Cl at a Σ = 7 (321)[1̄11] symmetric tilt boundary in BCC Mo, one solute atom per 0.93 nm² by RPBE (remark: only its sign in r2SCAN was checked against measurements) => Rice-Wang change in cleavage work per impurity atom (negative when embrittling), impurity at its minimum-energy site on either cleaved surface -4.49 eV
hcp Ru (101̄3)[12̄10] symmetric tilt grain boundary containing Mo, one solute atom per 0.67 nm² by PBEsol (remark: only its sign in r2SCAN was checked against measurements) => Rice-Wang ΔW_sep per solute, no solute migration to a better surface site after cleavage (< 0 embrittling) 0.22 eV
Cl substituting for Ir at the metastable form of the coincidence interface of IrAl(110) with O-terminated α-quartz SiO2(0001), one solute atom per 1.27 nm², matched at 10:6 surface cells, rotated by 0°, SiO2 strained by 1.4% and -0.6% by PBEsol (remark: the same calculation in r2SCAN missed its lab check; an idealized interface, with no sites tried inside the SiO2; the partner has distorted; the clean interface may be only metastable; the conductor would break within itself first; the fracture surfaces are metastable; the bare oxygen-rich face may have a lower form) => change in ideal work of separation per segregant atom, Rice-Wang thermodynamic model, segregant on the IrAl fracture surface (negative if embrittling) -1.02 eV
Pd impurity at the Σ9 (221)[11̄0] symmetric tilt grain boundary in face-centered cubic Cu, one solute atom per 0.77 nm² by r2SCAN (remark: only its sign was checked against measurements) => Rice-Wang ΔW_sep per solute, no solute migration to a better surface site after cleavage (< 0 embrittling) -0.01 eV, ΔW_sep per unit area, no solute redistribution after cleavage 0.00 J/m²
Sn substituting for Ru at the Σ5 (310)[001] symmetric tilt grain boundary in RuAl with the CsCl structure, one solute atom per 0.84 nm² by PBEsol (remark: not checked against measurements) => Rice-Wang change in cleavage work per impurity atom (negative when embrittling), impurity at its minimum-energy site on either cleaved surface -2.57 eV
S at the Σ9 (221)[1-10] symmetric tilt grain boundary in fcc Ir, one solute atom per 0.89 nm² by PBEsol (remark: only its sign in r2SCAN was checked against measurements) => Rice-Wang ΔW_sep per solute, no solute migration to a better surface site after cleavage (< 0 embrittling) -1.97 eV
interstitially dissolved B at the (103)[010] symmetric tilt boundary in C11b WSi₂, one solute atom per 1.00 nm² by PBEsol (remark: not checked against measurements) => Rice-Wang change in cleavage work per impurity atom (negative when embrittling), impurity at its minimum-energy site on either cleaved surface -1.56 eV
As substituting for Si at the coincidence interface of Si-terminated CoSi2(111) with Ta-terminated WC-type TaN(0001), one solute atom per 0.86 nm², matched at 7:12 surface cells, rotated by 10.9°, TaN strained by -2.2% and -2.2% by PBEsol (remark: the same calculation in r2SCAN missed its lab check; an idealized interface, with no sites tried inside the TaN; the conductor would break within itself first) => change in ideal work of separation per segregant atom, Rice-Wang thermodynamic model, segregant on the CoSi₂ fracture surface (negative if embrittling) -0.96 eV
Ni at the coincidence interface of Ru(0001) with β-Si3N4(0001), one solute atom per 1.58 nm², matched at 25:3 surface cells, rotated by 30°, Si3N4 strained by 2.6% and 2.6% by PBEsol (remark: the same calculation in r2SCAN missed its lab check; an idealized interface, with no sites tried inside the Si3N4; includes a transfer of charge that parted faces wouldn't have) => change in ideal work of separation per segregant atom, Rice-Wang thermodynamic model, segregant on the Si₃N₄ fracture surface (negative if embrittling) 1.35 eV
Ta substituting for Al at the (101)[010] symmetric tilt grain boundary in θ-CuAl2, one solute atom per 0.92 nm² by RPBE (remark: not checked against measurements; a lower structure of the clean boundary exists) => Rice-Wang change in cleavage work per impurity atom (negative when embrittling), impurity at its minimum-energy site on either cleaved surface 0.27 eV
Mn substituting for Si at the Σ11 (113)[1-10] symmetric tilt grain boundary in fluorite CoSi2, one solute atom per 0.94 nm² by PBEsol (remark: not checked against measurements; the fracture surfaces are metastable) => Rice-Wang change in cleavage work per impurity atom (negative when embrittling), impurity at its minimum-energy site on either cleaved surface -1.32 eV
Ti at the fcc Rh Σ5 (210)[001] symmetric tilt GB, one solute atom per 0.81 nm² by RPBE (remark: only its sign in r2SCAN was checked against measurements) => Rice-Wang change in cleavage work per impurity atom (negative when embrittling), impurity at its minimum-energy site on either cleaved surface -0.20 eV
Cl substituting for Co at the coincidence interface of Si-terminated CoSi2(111) with N-terminated wurtzite AlN(000-1), one solute atom per 1.10 nm², matched at 9:13 surface cells, rotated by 13.9°, AlN strained by 0.7% and 0.7% by r2SCAN (remark: this method missed its lab check; an idealized interface, with no sites tried inside the AlN; the conductor would break within itself first) => change in ideal work of separation per segregant atom, Rice-Wang thermodynamic model, segregant on the CoSi₂ fracture surface (negative if embrittling) -2.33 eV, change in work of separation per unit area, solute on the CoSi₂ fracture surface -0.34 J/m²
Ru at the coincidence interface of Cu(111) with Ru(0001), one solute atom per 0.72 nm², matched at 13:12 surface cells, rotated by 16.1°, Ru strained by -2.7% and -2.7% by r2SCAN (remark: this method missed its lab check; an idealized interface, with no sites tried inside the Ru; the conductor would break within itself first) => ΔW_sep per solute atom (Rice-Wang), solute on the Cu fracture surface, negative for embrittlement 0.53 eV, solute-induced change in work of separation, with the solute on the Cu side after fracture 0.12 J/m²
interstitial H at the coincidence interface of Pnma NiSi(010) with two sheets of graphene, one solute atom per 1.13 nm², matched at 4:21 surface cells, rotated by 12.6°, graphene strained by 2.4% and 1% by rev-vdW-DF2 (remark: the same calculation in r2SCAN missed its lab check; an idealized interface, with no sites tried inside the graphene) => change in ideal work of separation per segregant atom, Rice-Wang thermodynamic model, segregant on the NiSi fracture surface (negative if embrittling) -0.05 eV
Ga at the fcc Al Σ5 (210)[001] symmetric tilt GB, one solute atom per 0.89 nm² by RPBE (remark: only its sign in r2SCAN was checked against measurements) => Rice-Wang change in cleavage work per impurity atom (negative when embrittling), impurity at its minimum-energy site on either cleaved surface -0.33 eV
interstitial N at the coincidence interface of C54 TiSi2(001) with Ta-terminated WC-type TaN(0001), one solute atom per 1.38 nm², matched at 7:19 surface cells, rotated by 4.2°, TaN strained by -1.2% and -1.8%, with a the shortest axis and c the longest by PBEsol (remark: the same calculation in r2SCAN missed its lab check; an idealized interface, with no sites tried inside the TaN; the conductor would break within itself first) => change in ideal work of separation per segregant atom, Rice-Wang thermodynamic model, segregant on the TaN fracture surface (negative if embrittling) -0.82 eV
H interstitial at the (101) twin boundary in MnP-type NiSi, one solute atom per 1.01 nm² by RPBE (remark: not checked against measurements; the fracture surfaces are metastable) => Rice-Wang ΔW_sep per solute, no solute migration to a better surface site after cleavage (< 0 embrittling) -0.51 eV